First-principles data

Formula, Space group, Theory, Result
Ac2Ge2F, Cmcm, r2SCAN, density 7.99 g/cm³; cohesive energy 4.87 eV/atom; states at Fermi level 0.253 per eV per atom
Cu₂CdO₃, Pmmn, r2SCAN, magnetic moment 0.0 μB per atom
BaNi₄O₈, R3̄m, r2SCAN+U, largest atomic moment 1.67 μB; magnetisation 0.00 T; lead of parallel spins over the best other order -2 meV per magnetic atom
RbScBr3, P63/mmc, r2SCAN+rVV10, largest atomic moment 0.33 μB; magnetisation 0.00 T; size of the spin polarisation at Fermi level 0.0 %; lead of parallel spins over the best other order -4 meV per magnetic atom
NbWB2, Amm2, PBE, density 11.33 g/cm³; energy above competing phases -15 meV/atom; cohesive energy 7.58 eV/atom; states at Fermi level 0.39 per eV per atom
Ca2AcRuO6, P21, r2SCAN, formation energy -2.7 eV per atom
SrBeGeO₄, Cc, HSE06, calculated band gap 5.8 eV
Li₂Fe₃O₅, P1, r2SCAN+U, largest atomic moment 3.98 μB; magnetisation 1.25 T; lead of parallel spins over the best other order -25 meV per magnetic atom